crystal  system  method  net spin on the atom (in its Voronoi cell) [electrons]
diamond cubic elemental silicon  tellurium–vacancy defect pair (Te_Si–Vac_Si), charge -1, spin 1/2, about Cs symmetry, nucleus: Si with 3 Si at 2.35 to 2.36 Å and 1 Te at 2.62 Å, 4.52 Å from the atom with the most spin, mean of 2 alike  DD-PBE0 on HSE06 geometries  0.022